The 121Sb Mössbauer spectrum of MoSnSb (Fddd) was studied in r²SCAN, where its antimony isomer shift referenced to InSb equals 0.24 mm/s, its quadrupole coupling eQV_zz at the Sb site equals 8.00 mm/s, its Vzz at the Sb nucleus equals -18.2 ×10²¹ V/m² and its Sb quadrupolar asymmetry parameter ηQ equals 0.06.